{"formula": "ZnRhF5", "sg": "#15", "case": "Ni dopant on a Rh site, at the defect's most favorable μ limit", "xc": "r²SCAN with HSE06 band edges", "remark": "further charges may be stable", "formation energy (E_F = E_g/2) [eV]": -0.43}
{"formula": "Ga2SnSe4", "sg": "#66", "case": "(011) surface, terminated by 2 Se over Ga, from the bulk band edges", "xc": "r²SCAN+rVV10", "ionisation energy [eV]": 5.93}
{"formula": "Ga4SnO8", "sg": "#12", "case": "(001) surface, terminated by O over Ga, from the bulk band edges", "xc": "HSE", "ionisation energy [eV]": 9.22}
{"formula": "Dy1.5In0.5O3", "sg": "#206", "case": "chemically disordered alloy", "xc": "r²SCAN", "V/N [Å3/atom]": 14.4}